Calculated properties

ordered In0.5Ga0.5O, 2D sheet
functional: PBE0@PBE
calculated smallest direct gap: 3.347 eV

HfZrSr2O6 [#38], at 6 GPa
functional: AM05
calculated smallest direct gap: 3.751 eV

Cs2RbI3 [I4/mmm]
functional: GGA-PBEsol
calculated band gap: 3.93 eV

Ta2WC3 [C2/m], -2.4% uniaxial strain along [010]
functional: GGA-PBEsol
longest distance from Ta to its first shell of neighbours: 2.230 Å
mean transverse strain: 0.716 %

Ta2O5 [Cmmm], +1.5% biaxial strain in the (001) plane
functional: GGA-PBE
energy relative to the unstrained cell: 10.06 meV/atom
mean in-plane stress, positive in tension: 7.667 GPa

HfMnPTe2, 2D sheet
functional: RPBE
magnetic moment: 0.65 μB/atom

NiRu2Co [#187]
functional: GGA-PBE
volume: 12.4 Å³/atom

AlTaO4 [C2/m]
functional: HSE06@PBE
calculated smallest direct gap: 6.340 eV